DFT results

Q: What does r2SCAN+D3 give for Ta3SI7 (P3m1)?
A: The formation enthalpy is -0.65 eV per atom.

Task: estimate the r²SCAN result for FeISe (I2₁2₁2₁).
Answer: formation enthalpy -0.29 eV per atom

Q: What does r2SCAN+rVV10 give for Cu₃LiO₆Tc₂ (P-1)?
A: The V/N is 10.8 Å3/atom.

Q: What does GGA-PBE give for AuRb₃Se₂ (R-3c)?
A: The formation enthalpy is -0.97 eV per atom.

Q: What does r²SCAN give for F₄NaSc (P3)?
A: The shear modulus μ is 48.1 GPa and the Young's modulus of elasticity is 123 GPa.

Task: estimate the r2SCAN+rVV10 result for Br₉Cs₃Lu₂ (P-3m1).
Answer: total magnetic moment per atom 0.00 μ_B/atom

Q: What does HSEsol give for Br₃Cu₂Tl (Cmcm)?
A: The calculated band-gap energy is 3.08 eV.

Q: What does r2SCAN+U give for AcCoO₃ (R-3c)?
A: The V/N is 12.1 Å3/atom.

Q: What does r²SCAN give for MgPt₆W (Fm-3m)?
A: The V/N is 15.2 Å3/atom.

Task: estimate the r2SCAN+rVV10 result for Cs₂Te₂ (Pbam).
Answer: formation enthalpy -1.10 eV per atom

Task: estimate the r²SCAN result for Ir₂Sn₂Zn (P-3m1).
Answer: shear modulus μ 58 GPa and Young's modulus of elasticity 155 GPa

Q: What does r²SCAN give for B₄ScW (P6/mmm)?
A: The formation enthalpy is -0.63 eV per atom.